First-principles data

Q: What does PBE0-D3(BJ)/SMD//B3LYP-D4 give for neutral aqueous hydrolysis of Sn(OH)₃–OSn(OH)₃ (a cluster mimicking SnO₂) at the Sn–O bond (+3 explicit H2O, pure H2O, hydrolysis) (remark: this method missed its lab check; includes the metal's uptake of water; the metal may hold too few waters; forms with a further bridge, which can be much lower, were left out)?
A: The Gibbs free energy of the reactant complex relative to the separated reactants at 25 °C is -63.2 kJ/mol, the ΔG‡ (Sn–O cleavage, 25 °C, vs. separated reactants) is -22.2 kJ/mol and the Gibbs energy ΔG of the post-reactive complex relative to the reactants at infinite separation (25 °C) is -30.7 kJ/mol.

Task: estimate the PBE0-D3(BJ)/SMD//B3LYP-D4 result for the wet-etch step in which HF in water breaks the Si-O bond of the SiO₂ cluster model Si(OSiH₃)F₂-OSiH₃ (1 further explicit water, etchant at 1 mol/L, associative path) (remark: this method missed its lab check).
Answer: Gibbs free energy of the reactant complex relative to the separated reactants at 25 °C 26.0 kJ/mol, free energy of intermediate 1 (adduct) at 25 °C with respect to the separated reactants 53.0 kJ/mol, relative free energy of the second transition structure (H transfer) at 25 °C, with the sum of the isolated reactants set to zero 54.7 kJ/mol, free energy of intermediate 2 (an adduct) with respect to the isolated reactants at 25 °C 37.0 kJ/mol, Gibbs free energy of TS3 (Si-O bond cleavage) relative to the separated reactants at 25 °C 43.1 kJ/mol and Gibbs energy ΔG of the post-reactive complex relative to the reactants at infinite separation (25 °C) 35.1 kJ/mol

Q: What does ωB97M-V/SMD//B3LYP-D4 give for Si–Si bond scission by aqueous HF₂⁻ in SiH₂(OH)-Si(SiH₃)(GeH₃)₂ (SiGe cluster model) (with 3 extra explicit water molecules and 1 M etchant, via an associative route) (remark: this method missed its lab check)?
A: The Gibbs free energy of the reactant complex relative to the separated reactants at 25 °C is 19.5 kJ/mol, the Gibbs activation energy ΔG‡ of TS1 measured from the separate reactants (2 H transfers with formation of the Si-F bond, 25 °C) is 48.2 kJ/mol, the free energy of intermediate 1 (adduct) at 25 °C with respect to the separated reactants is 26.5 kJ/mol, the Gibbs free energy of TS2 (Si–Si bond cleavage) relative to the separated reactants at 25 °C is 37.5 kJ/mol, the relative free energy of the bond-cleaved second intermediate bearing a new group on its center (25 °C, sum of isolated reactants set to zero) is 17.9 kJ/mol and the relative Gibbs energy of the third transition state (hydrogen transfer, 25 °C, separated reactants = 0) is 36.1 kJ/mol.

Q: What does PBE0-D3(BJ)/SMD//B3LYP-D4 give for the aqueous cleavage of the Hf-O bond of Hf(OH)3-OSi(OH)3 (a cluster model of a silicate of Hf) by water (3 further explicit waters, in pure water, hydrolysis) (remark: this method missed its lab check; includes the metal's uptake of water; the metal may hold too few waters; forms with a further bridge, which can be much lower, were left out)?
A: The Gibbs free energy of the reactant complex relative to the separated reactants at 25 °C is -32.2 kJ/mol, the ΔG‡ (Hf–O cleavage, 25 °C, vs. separated reactants) is 11.4 kJ/mol and the Gibbs energy ΔG of the post-reactive complex relative to the reactants at infinite separation (25 °C) is -15.5 kJ/mol.